Calculated properties

Formula, Symmetry, Case, Method, Remark, Result
otherwise clean silicon (001)-(2×1) surface, -, "reaction PCl2* → PCl* + Cl* (decomposition of an adsorbed fragment; the group's Cl moves to a surface Si atom that is two bonds from its site, and its P atom bonds to a surface Si atom that is two bonds from its site) at the two atoms of one dimer (Si-PCl2 and Si-Cl), 2.36 nm² cell", transition-state theory on RPBE//r2SCAN+rVV10, r2SCAN+rVV10 missed its lab check on barriers; a bare dimer is flat rather than buckled in some state, "log k (base 10, s⁻¹), 400 °C 10.5; log k (base 10, s⁻¹), 600 °C 11.0; log k (base 10, s⁻¹), 800 °C 11.3; log k (base 10, s⁻¹), 1000 °C 11.5"
"P21/c HfO2 co-doped with 6.25% Al and 3.12% Ti on the cation sublattice, charge-compensated by vacancies on 1.56% of O sites", -, "stress-free, one quasi-random Hf29Al2TiO63 cell", r2SCAN+rVV10, -, mass per unit volume 9.604 g cm⁻³; effective frequency of the polar phonons 338 cm-1
Cu substituting for Al at the coincidence interface of Al3Sc(111) with O-terminated α-quartz SiO2(0001), -, "substituting for Al 3.0 Å from the interface plane, one solute atom per 0.87 nm², matched at 3:4 surface cells, rotated by 30°, SiO2 strained by 1.7% and 1.7%", r2SCAN meta-GGA, "not checked against measurements; an idealized interface, with no sites tried inside the SiO2; the partner has distorted; a lower structure may exist", ΔE_seg from a substitutional site in bulk Al3Sc (negative = attractive) -0.03 eV
symmetric Σ17 (223) tilt boundary about [1-10] in diamond-structured Ge, -, -, r2SCAN meta-GGA, a lower structure may exist; may depend on the cell's size, minimum Ge-Ge distance 2.37 Å
free-standing (110) film of 10 cation layers cut from zinc blende (F-43m) AlN, -, "indexed on a 4.4 × 4.4 × 4.4 Å cell, 2×2 cell, with 3 HF taken up on each face per 54 Å² cell", r2SCAN on r2SCAN+rVV10 geometries, not checked against measurements, "surface formation energy (mean of both faces, relative to the crystal and free HF at 0 K) -0.49 J/m2; E_rel (refs. bulk P63mc WZ and free HF, 0 K) -33.9 meV per cation; energy of the crystal that it was cut from relative to the bulk wurtzite (P63mc) phase 48.1 meV per cation; adsorption energy per HF relative to the bare film (negative if favorable) -3.400 eV"
rutile TiO2 with 2 Al for Ti and 1 O vacancy in 8 formula units, -, "one quasi-random cell, stress-free, space group Cm", r2SCAN+rVV10, not checked against measurements, theoretical band gap 2.61 eV
P2O5-SiO2 glass with an atomic ratio Si:P of 8:1 (model composition Si32P4O74), -, "one HF molecule, at one cell's lowest site, centred 2.35 Å from the nearest atom of the undisturbed glass, closest contact H to O 1.47 Å, at rest", r2SCAN+rVV10, the glass is a bond-switching model, sum of the net Bader charges of the molecule's atoms -0.06 e; guest molecule bond length 0.978 Å; largest single-atom displacement of the glass network 0.26 Å; glass strain energy 0.13 eV
the gas-phase addition WOCl4 + BH3 → WH(BH2O)Cl4, -, -, r2SCAN-D4//ωB97X-D3(BJ), "not checked against measurements; a species has a lower, rearranged form", heat of reaction ΔH at 298 K -31.0 kJ mol⁻¹
"In-Ga-Zn oxide (amorphous, 10:1:1 metal atomic ratio)", -, "In atom (bonded to 5 O; 3.88 Å from the defect) at an O vacancy holding two H (charge +2; as one H on metal and a hydroxyl; the missing O was bonded to 3 In; nearest metals In at 1.8 Å, In at 2.3 Å, In at 2.3 Å, In at 3.2 Å and In at 3.6 Å)", LAK on r2SCAN geometries, "such values missed their lab check, which had only other elements; a learned potential made the glass", QCC C_Q for In-115 170 MHz
MoO(C2H4)Cl3/Mo(110) adsorption system, -, -, rev-vdW-DF2, "some starts fell apart, so it may be short-lived", minimum Mo-Mo bond length between adsorbate and surface 2.60 Å; minimum adsorbate–surface Cl–Mo distance 2.58 Å; minimum adsorbate–surface O–Mo distance 2.09 Å; largest Mo-C bond length inside the adsorbate 2.35 Å; C-C bond length of the adsorbed species 1.39 Å; largest Mo-Cl bond length inside the adsorbate 2.67 Å
the reaction SiHI2* → SiHI* + I* on Co/Si-terminated CoSi(100), -, -, rev-vdW-DF2, -, "TS I···Si distance (bond cleavage) 3.10 Å; imaginary frequency of the transition state (magnitude, rigid slab) 14 cm-1; net adsorbate charge at the transition state from Bader analysis -0.23 e; zero-point vibrational energy correction to the forward reaction barrier -0.02 eV"
fluorine substituting for oxygen in amorphous InGaZnO4 generated with a cooling rate of 3 K/ps, -, "at an O site originally bonded to Zn at 2.02 Å, In at 2.07 Å, Zn at 2.10 Å, In at 2.12 Å", DD-PBE0, "a learned potential made the glass; not checked against measurements; one site in one model; the ion has left its site, so it's more like an interstitial near a neutral vacancy", (+/−) thermodynamic transition level below the conduction band edge -0.33 eV
"substrate-free Hf0.5Zr0.5O2 film 8 cation layers thick, cut parallel to the (112) plane of the tetragonal P42/nmc crystal", -, "indexed on a 3.6 × 3.6 × 5.2 Å cell, Hf and Zr in alternate planes, with 1 HF taken up on each face per 37 Å² cell", r2SCAN on r2SCAN+rVV10 geometries, not checked against measurements; it may have no barrier to the lower form; sensitive to the arrangement of H; only metastable, absolute vacuum-level difference between the two surfaces 0.10 eV
free pair of neutral helium and lead atoms, -, "lowest electronic state found, the interaction energy over the bare nuclei's repulsion", scalar-relativistic r2SCAN, not checked against measurements, interatomic screening function at 0.35 Å separation 0.113; interatomic screening function at 0.4 Å separation 0.0918; interatomic screening function at 0.45 Å separation 0.0749; interatomic screening function at 0.5 Å separation 0.0617
barium substituting for aluminum at the 180-degree domain wall on (10-10) in wurtzite AlN, -, "the zigzag inversion boundary IDB*, charge -1, one defect per 93 Å² of wall, wall moving held flat", LDA on r2SCAN+rVV10 geometries, not checked against measurements, "domain-wall motion barrier without the defect, for the same wall area 2.976 eV"
splitting of surface-bound PO into adsorbed oxygen and phosphorus atoms on Si-terminated CoSi2(111), -, -, harmonic transition-state theory on r2SCAN+rVV10//rev-vdW-DF2, the same calculation in rev-vdW-DF2 missed its lab check on barriers, "base-10 logarithm of the forward reaction rate constant in s⁻¹ at 200 °C 3.3; base-10 logarithm of the forward reaction rate constant in s⁻¹ at 300 °C 5.0; base-10 logarithm of the forward reaction rate constant in s⁻¹ at 400 °C 6.2; log10 kb (s⁻¹ per site, unit coverages) at 300 °C 9.5"
SiMe3(NMe2) adsorbed on bare MgO(100), -, "coverage 0.71 per nm², intact", r2SCAN+rVV10, -, "total Bader charge summed over the adsorbate atoms, net of nuclear charge -0.09 e; vacuum energy level shift on adsorption -0.43 eV"
amorphous In-Ga-Zn oxide (In:Ga:Zn = 2:1:2), -, "Zn atom (bonded to 4 O; 3.73 Å from the defect) at an O vacancy holding one H (charge -1; as H on metal; the missing O was bonded to 3 In and 1 Ga; nearest metals Ga at 1.6 Å, In at 2.2 Å, In at 2.4 Å, In at 2.5 Å and Ga at 3.4 Å)", r2SCAN meta-GGA, "not checked against measurements; a learned potential made the glass; the structure isn't a minimum in HSE06; it may ionize in a larger cell; metals trap two of the electrons, and in HSE06 such forms are almost never as stable as charge +1; without the cell's charged background, about 0.2 eV higher per unit of positive charge; with the core hole its sign may differ", "initial-state Zn 1s binding energy relative to the average for zinc in the defect-free film 0.00 eV; Zn 1s binding energy shift without final-state effects, relative to the same atom in the absence of the defect 0.04 eV"
amorphous Ta2O5 with 4.7 OH per nm², -, "reaction Ru(tmm)(CO)3 → Ru(tmm)(CO)2* + CO (Ru(tmm)(CO)3 = tricarbonyl(trimethylenemethane)ruthenium) at a full inhibitor layer of acetic acid (bound by AcOH + OH* → C2H3O2* + H2O; 3.9 per nm²), less one molecule per cell,, 1.27 nm² cell, gas at 10 Pa", transition-state theory on ωB97M-V//r2SCAN+rVV10, "not checked against measurements; from a constrained structure, not a true saddle; one patch of a glass that a learned potential made; the slab has a lower form; with estimated vibrations", "lg(k/s⁻¹) for the reaction starting from the adsorbed state, 250 °C -4.8"
"HfO2 in the tetragonal P42/nmc structure with Sr replacing 6.25% of the cations, charge-balanced by vacancies on 3.12% of the O sites", -, "clamped to the polar phase's (001) plane at 0% biaxial strain, in its own lowest orientation, one quasi-random Hf30Sr2O62 cell", r2SCAN+rVV10, "this method missed its lab check; the tetragonal cell is distorted, and is tetragonal only on average", "mean static relative permittivity at constant strain 26.1; static ε^S33 in the film frame, with the fourfold axis in the film plane 27.6; smallest principal value of εr^S (static) 22.8; intermediate principal low-frequency dielectric constant at constant strain, ionic plus electronic 27.0; ε_max^S (static, largest principal value) 28.6"
"Ru(0001)-p(2×2)-O (θ = 1/4, hcp sites)", -, "O atom (bonded to C, and to Ru of the surface; one of 2 alike) of intact adsorbed CoCp(CO)2, coverage 0.99 per nm²", r2SCAN ΔSCF on r2SCAN+rVV10 geometries, not checked against measurements, "core-level O 1s binding-energy shift (relative to O bonded to C in gaseous CoCp(CO)2, after adding the adsorbate-free surface's work function) -2.82 eV; initial-state part of the O 1s shift (relative to O bonded to C in gaseous CoCp(CO)2, after adding the adsorbate-free surface's work function) 0.31 eV; final-state (screening) part of the O 1s shift (relative to O bonded to C in gaseous CoCp(CO)2, after adding the adsorbate-free surface's work function) -3.13 eV"
"HfO2(-111) (monoclinic, clean surface)", -, "C atom (bonded to H, 2 C and Hf; one of 5 alike) of intact adsorbed HfCp(NMe2)3, coverage 0.76 per nm²", r2SCAN on r2SCAN+rVV10 geometries, -, "Q_Bader of C (ground state) -0.20 e; final-state partial charge on C from Bader analysis, including the charge of the core hole -1.28 e; adsorbate Bader electron gain in the core-hole state (overstates charge transfer) 0.18; peak-to-peak variation of the initial-state carbon 1s shift among like atoms 0.10 eV"
bare rutile TiO2(110), -, "ordered monolayer of the phosphonic acid C8H19O3P (R-PO(OH)2 → RPO3H* + H*, R = octyl, H* on a surface anion), 3.49 molecules per nm², 2 per cell", rev-vdW-DF2, "sensitive to the slab's thickness; protons moved, so the layer isn't quite the equation's product", N_gauche in the tails 0 per cell; average number of bonds anchoring the adsorbate to the surface 1.5 per molecule; average O–Ti bond length (molecule–surface) 2.08 Å
hydrogenated amorphous silicon-carbon alloy (a-SiC:H) with 42 at.% H (model composition Si40C44H60), -, "reaction Si-H + H2O → Si-OH + H2 of one molecule with one Si-H bond, lowest found in a search over such bonds", r2SCAN+rVV10, this method missed its lab check on reaction energies; the glass is a bond-switching model, "reaction energy ΔE (from the isolated molecule and bare glass, byproduct released as gas, negative if favorable) -1.06 eV"
Al7BN8, "Cm, No. 8", "Ti on the Al site (Ti_Al), an ordered alloy, on the 4b site with 4 N neighbours at a mean 1.90 Å", HSE06 hybrid DFT, the carriers may be the host's own; a charge may not be stable; this method missed its lab check, lower end of the stable charge-state range -2 e
exit-channel complex of the gas-phase HfI4 + Al(CH3)3 → Hf(CH3)I3 + Al(CH3)2I ligand exchange, -, singlet, PW6B95-D3(BJ)//ωB97X-D3(BJ), not checked against measurements, relative enthalpy at 298 K (vs. separated reactants) -62.6 kJ mol⁻¹
P substituting for Ni at the coincidence interface of NiAl(110) with Ta-terminated WC-type TaN(0001), -, "one solute atom per 1.51 nm², matched at 13:20 surface cells, rotated by 16.1°, TaN strained by 1.5% and -0.6%", r2SCAN meta-GGA, "this method missed its lab check; an idealized interface, with no sites tried inside the TaN; the host has moments that may be an artifact; the conductor would break within itself first", "change in ideal work of separation per segregant atom, Rice-Wang thermodynamic model, segregant on the TaN fracture surface (negative if embrittling) -1.79 eV; segregation-induced change in W_sep per unit area (solute staying on the TaN fracture surface) -0.19 J/m2"
α-Al2O3, R-3c, "interstitial Fe, charge -1, spin 1/2, about C1 symmetry, nucleus: O with 3 Al at 1.82 to 1.89 Å and 1 Fe at 1.86 Å, 1.86 Å from the atom with the most spin", HSE06 hybrid DFT, this charge is never the stable one, spin-up minus spin-down p occupation in the atom's PAW sphere -0.022 electrons
carbon, "Fd-3m, No. 227", "Cu substitutional (Cu_C), charge -1, spin 1, about C2v symmetry", r2SCAN on HSE06 geometries, -, total spin-up minus spin-down population of the C atoms 1.42 electrons; total spin-up minus spin-down population of the Cu atoms 0.58 electrons
interstitial H in amorphous In-Ga-Sn-Zn oxide (In:Ga:Sn:Zn = 2:1:1:2), -, "charge +1, as a hydroxyl whose O is bonded to In at 2.17 Å, In at 2.19 Å, with the next O 1.97 Å from H", r2SCAN meta-GGA, a learned potential made the glass; this method's wavenumbers just missed their lab check, O-H stretching vibration wavenumber without anharmonic correction 3618 cm-1; d(O–H) 0.971 Å; H Bader charge 0.58 e
"strained Si0.5Ge0.5(001)-(2×1):H, lattice-matched in plane to Si (strain −2.0%)", -, "reaction Si3H8(g) + H* → SiH3* + Si2H6(g) (exchange with a surface group; the molecule's Si atom gives one of its own H atoms to the leaving group, and takes the surface's) at a surface Si atom, 2.36 nm² cell", r2SCAN+rVV10, one random arrangement of the alloy, "d(Si-Si) of the new bond, product 2.33 Å; product-state bond length of the newly formed Si–H bond 1.49 Å"
reaction Ti(CH3CH(CH3)O)* → Ti(CH3C(CH3)O)* + H* on N/Ti-terminated TiN(100), -, -, rev-vdW-DF2, "this method missed its lab check; the barrier may be too low, as DFT didn't follow the whole path; the top lies below the separated reactants or products", activation barrier relative to the adsorbed reactant 0.67 eV